When v_O× (site 4 of 4) in ordered Ge0.25Si0.75O2 (No. 47) (36 atoms per supercell, pure elements as reference) is calculated with PBEsol+D3 (remark: doubtful: it includes the strain energy of another functional's geometry), the defect formation enthalpy ΔHf is 6.66 eV.

When v_Zr× (site 1 of 2) in BiCo4Zr4Sb3 (No. 215) (24 atoms per supercell, pure elements as reference) is calculated with PET-OMat-S (machine-learned potential), the defect formation enthalpy ΔHf is 3.77 eV.

When a neutral Sr vacancy in Sr2Sc2CAs2 (P-6m2) (28-atom cell, from the pure elements) is calculated with r2SCAN (remark: doubtful: it includes the strain energy of another functional's geometry), the defect formation enthalpy ΔHf is 2.36 eV.

We ran PBE on a neutral Ru vacancy (next to 8 Al and 2 Co) in Ru2CoCuAl8 (P4/mmm) (24-atom cell, from the pure elements) and found that its defect formation enthalpy ΔHf is 2.47 eV.

We ran MACE-MPA-0+D3(BJ) (machine-learned potential) on v_O× (site 1 of 6) in ordered Ta1.5Nb0.5O5 (No. 38) (28 atoms per supercell, pure elements as reference) and found that its defect formation enthalpy ΔHf is 5.60 eV.

We ran r2SCAN on Se_i× in ordered WSe1.75Te0.25 (No. 156) (36 atoms per supercell, pure elements as reference) (remark: doubtful: it includes the strain energy of another functional's geometry) and found that its defect formation enthalpy ΔHf is 2.93 eV.

We ran AM05 on a neutral I-on-Sn antisite in Cs2SnBrI5 (I4mm) (36-atom cell, from the pure elements) (remark: doubtful: it includes the strain energy of another functional's geometry) and found that its defect formation enthalpy ΔHf is 3.23 eV.

We ran MACE-MPA-0 (machine-learned potential) on W_Al× (next to 8 Al, 2 Mo and 2 W) in ordered TiW0.5Mo0.5Al6 (No. 139) (32 atoms per supercell, pure elements as reference) and found that its defect formation enthalpy ΔHf is 1.58 eV.

When v_O× (next to 2 Ti and 1 Zr) in ordered Hf0.25Zr0.25Ti0.5O2 (No. 21) (36 atoms per supercell, pure elements as reference) is calculated with r2SCAN (remark: doubtful: it includes the strain energy of another functional's geometry), the defect formation enthalpy ΔHf is 5.50 eV.

When v_N× (site 3 of 5) in AlSc3YN5 (No. 160) (30 atoms per supercell, pure elements as reference) is calculated with SevenNet-l3i5 (machine-learned potential), the defect formation enthalpy ΔHf is 2.73 eV.

When v_C× (next to 3 Hf and 3 Zr) in Zr2Hf2C3N (No. 166) (32 atoms per supercell, pure elements as reference) is calculated with MS2 (remark: doubtful: it includes the strain energy of another functional's geometry), the defect formation enthalpy ΔHf is 1.95 eV.

We ran MACE-MPA-0 (machine-learned potential) on v_Hf× in AlB2-type HfB2 (24-atom cell, Hf-rich growth conditions) and found that its defect formation enthalpy ΔHf is 4.82 eV.

When v_S× (site 6 of 6) in ordered Hg0.125Zn0.875S0.75Se0.25 (No. 8) (32 atoms per supercell, pure elements as reference) is calculated with PBE, the defect formation enthalpy ΔHf is 3.43 eV.

We ran PET-OMat-S (machine-learned potential) on a neutral Mo vacancy in WMoTe4 (P-6m2) (24-atom cell, from the pure elements) (remark: doubtful: it includes the strain energy of another functional's geometry) and found that its defect formation enthalpy ΔHf is 2.89 eV.

When Ti_Al× in AlIrRuTi (No. 99) (32 atoms per supercell, pure elements as reference) is calculated with PET-OMat-S+D3(BJ) (machine-learned potential), the defect formation enthalpy ΔHf is 0.30 eV.

We ran RPBE on O_i× in BiPtY (No. 160) ((111) biaxial strain ε = -1.5%, 24-atom cell, relative to the pure elements) (remark: doubtful: it includes the strain energy of another functional's geometry) and found that its defect formation enthalpy ΔHf is -1.00 eV.